DFT results

SiH₂CH₃ adsorbed on the mixed nickel/silicon-terminated (111) face of NiSi already covered with 6.9 chlorine atoms per square nanometer, surface cell area 1.16 nm² by rev-vdW-DF2 -> shortest bond from adsorbate Si to surface Si 2.35 Å, d_min(Si–Ni), adsorbate Si to surface Ni 2.41 Å, d_min(H–Ni), adsorbate H to surface Ni 1.60 Å, C-H bond length of the adsorbed species 1.10 Å, C-Si bond length of the adsorbed species 1.87 Å, longest Si-H bond length in the adsorbate 1.61 Å
SiH₂Cl on Si-terminated tetragonal MoSi₂(112) with 8.1 preadsorbed Cl atoms per nm², surface cell area 1.24 nm² by rev-vdW-DF2 (remark: the surface itself rearranges; the layer rearranges into a higher form than its reference, and a lower one may exist; the layer has a lower arrangement that the search missed; may include a further rebuilding of the surface) -> shortest bond from adsorbate Si to surface Si 2.39 Å, Si-H bond length of the adsorbed species 1.49 Å, Si-Cl bond length of the adsorbed species 2.08 Å